First-principles data

| crystal | space group | system | method | remark | adsorption energy per O atom (against ½ O2, negative if bound, without zero-point energy) [eV] |
|---|---|---|---|---|---|
| RhAl (rhodium aluminide) | Pm$\bar{3}$m | free-standing 0.63 nm thick (110) film, 3 atomic planes, ordered array of 8 O adatoms per nm² on the upper surface | RPBE on rescaled r2SCAN geometries | not checked against measurements | -2.65 |
| Cu (copper) | Fm$\bar{3}$m | free-standing 1.07 nm thick (100) film, 6 atomic planes, ordered array of 7.8 O adatoms per nm² on the upper surface | r2SCAN meta-GGA | not checked against measurements | -2.05 |
| Rh (metallic rhodium) | Fm$\bar{3}$m | free-standing 1.14 nm thick (100) film, 6 atomic planes, ordered array of 6.9 O adatoms per nm² on the upper surface | PBEsol on rescaled r2SCAN geometries | not checked against measurements | -2.07 |
| CoSi (cobalt monosilicide) | P2$_1$3 | free-standing 1.1 nm thick (100) film, 20 atomic layers thick, Co/Si termination on both sides, each cut 0.87 Å above the adjacent Co/Si layer, ordered O adsorption on the top side at a coverage of 5.2 atoms/nm² | RPBE on rescaled r2SCAN geometries | not checked against measurements | -2.36 |
| NiSi (nickel monosilicide) | Pnma | free-standing 1.17 nm thick (010) film, 7 atomic planes, ordered array of 3.5 O adatoms per nm² on the upper surface | RPBE on rescaled r2SCAN geometries | not checked against measurements | -3.24 |
| NiAl (nickel monoaluminide) | Pm$\bar{3}$m | free-standing 3.04 nm thick (110) film, 15 atomic planes, ordered array of 8.6 O adatoms per nm² on the upper surface | PBEsol on rescaled r2SCAN geometries | not checked against measurements | -3.51 |
| Ru (elemental ruthenium) | P6$_3$/mmc | free-standing 1.07 nm thick (0001) film, 5 atomic planes, ordered array of 7.9 O adatoms per nm² on the upper surface | RPBE on rescaled r2SCAN geometries | not checked against measurements | -2.42 |
| Ir (iridium) | Fm$\bar{3}$m | free-standing 3.11 nm thick (111) film, 14 atomic planes, ordered array of 7.8 O adatoms per nm² on the upper surface | r2SCAN meta-GGA | not checked against measurements | -1.70 |
| Ta (elemental tantalum) | Im$\bar{3}$m | free-standing 0.7 nm thick (110) film, 3 atomic planes, ordered array of 6.5 O adatoms per nm² on the upper surface | PBEsol on rescaled r2SCAN geometries | not checked against measurements | -4.91 |
| Al$_3$Sc (scandium trialuminide) | Pm$\bar{3}$m | free-standing 1.02 nm thick (100) film, 5 atomic layers, Al-terminated on both sides, ordered O adlayer of 6 atoms/nm² on the top surface | PBEsol on rescaled r2SCAN geometries | not checked against measurements | -3.85 |
| Al (aluminium) | Fm$\bar{3}$m | free-standing 0.69 nm thick (111) film, 3 atomic planes, ordered array of 7.3 O adatoms per nm² on the upper surface | PBEsol on rescaled r2SCAN geometries | not checked against measurements | -4.70 |
| CoSi$_2$ (cobalt disilicide) | Fm$\bar{3}$m | free-standing 0.71 nm thick (100) film, 5 atomic layers, Si-terminated on both sides, ordered O adlayer of 7.1 atoms/nm² on the top surface | PBEsol on rescaled r2SCAN geometries | not checked against measurements | -3.24 |
| RuAl | Pm-3m | free-standing 1.05 nm thick (110) film, 5 atomic layers, with 7.9 O atoms/nm² adsorbed in an ordered layer on the top face | PBEsol on rescaled r2SCAN geometries | not checked against measurements | -3.17 |
| NbAs (niobium monoarsenide) | I4$_1$md | free-standing 0.59 nm thick (001) film, asymmetric slab of 4 atomic layers, ordered O adlayer (8.3 atoms/nm²) on the Nb-terminated top surface | PBEsol on rescaled r2SCAN geometries | not checked against measurements | -4.25 |
| CuAl$_2$ (copper dialuminide) | I4/mcm | free-standing 1.84 nm thick (110) film, 17-atomic-layer slab with two Al-terminated surfaces, each cleaved 1.35 Å above the underlying Al layer, top side carrying an ordered O adlayer of 4.9 × 10¹⁴ atoms/cm² | RPBE on rescaled r2SCAN geometries | not checked against measurements | -3.85 |